Calculated properties

Task: estimate the r2SCAN+rVV10 with HSE06 band edges result for C vacancy in C6H6NNaO3S in P21/c (site 4e at 0.42 0.5 0.81, in equilibrium with the phases into which the crystal would decompose) (remark: further charges may be stable).
Answer: formation energy with Fermi level in mid gap 0.75 eV

Q: What does r2SCAN with HSE06 band edges give for interstitial Li in 2H-SiC in P63mc (in the growth that favours it most)?
A: The formation energy with Fermi level in mid gap is 1.70 eV.